First-principles data

Compound  Case  Functional  Remark  Thermodynamically stable charge state with E$_F$ at the valence band maximum of amorphous InGaZnO$_4$ [e]  Stable charge q with the Fermi energy at the amorphous InGaZnO$_4$ conduction-band edge [e]
Ga vacancy near the interface of amorphous SiO2 on amorphous InGaZnO4 (model 2)  2.4 Å into the amorphous InGaZnO4 from interface 1  HSE06  one site in one model; shallow levels aren't counted; the defect moves or rebonds away from this site; includes a wider rearrangement of the stack  1  -3
oxygen interstitial near the heterointerface of an amorphous Al$_2$O$_3$ film on amorphous InGaZnO$_4$  3.9 Å into the amorphous InGaZnO4 from interface 1, bonded to 1 Ga + 2 O at charge +2, bonded to 1 Ga + 2 In at charge -2  TASK  one site in one model; shallow levels aren't counted; its depth differs with its charge  1  -2
oxygen interstitial near the heterointerface of an amorphous HfO$_2$ film on amorphous InGaZnO$_4$  1.8 Å into the amorphous HfO2 from interface 1, bonded to 3 Hf at charge +2, bonded to 1 Ga + 2 Hf + 1 In at charge -2  HSE06  one site in one model; shallow levels aren't counted; a charge that is stable in HSE06 wasn't tried in r2SCAN; the defect moves or rebonds away from this site; its depth differs with its charge  2  -2